Calculated properties

According to r²SCAN, InNaS2 [R-3m] has a bulk modulus of 53 GPa. At the r²SCAN level, OsSiZr [Pnma] shows a bulk modulus of 215 GPa.